{"formula": "intermediate in the aqueous cleavage of the Ge-O bond of Ge(OH)3-OSiH3 (a cluster model of SiGe's oxide) by F⁻", "case": "6 further explicit waters, etchant at 1 mol/L, associative path; at this point: adduct", "xc": "ωB97M-V/SMD//B3LYP-D4", "Ge-O Wiberg bond order (bond to the leaving group)": 0.54, "central Ge atomic charge (IAO) [e]": 1.75, "IAO atomic charge on the departing O atom [e]": -1.00, "Wiberg bond order of the new Ge–F bond": 0.48}
{"formula": "intermediate in the aqueous cleavage of the Ge-O bond of Ge(GeH3)(OH)2-OGeH3 (a cluster model of germanium's native oxide) by H3PO4", "case": "3 further explicit waters, etchant at 1 mol/L, associative path; at this point: adduct", "xc": "ωB97M-V/SMD//B3LYP-D4", "Ge-O Wiberg bond order (bond to the leaving group)": 0.35, "central Ge atomic charge (IAO) [e]": 1.31, "IAO atomic charge on the departing O atom [e]": -0.80}
{"formula": "second transition state in the aqueous cleavage of the Ge-O bond of Ge(OH)3-OSiH3 (a cluster model of SiGe's oxide) by HF", "case": "1 further explicit water, etchant at 1 mol/L, associative path; at this point: 2 H transfers", "xc": "ωB97M-V/SMD//B3LYP-D4", "Ge-O Wiberg bond order (bond to the leaving group)": 0.56, "central Ge atomic charge (IAO) [e]": 1.77, "IAO atomic charge on the departing O atom [e]": -0.99}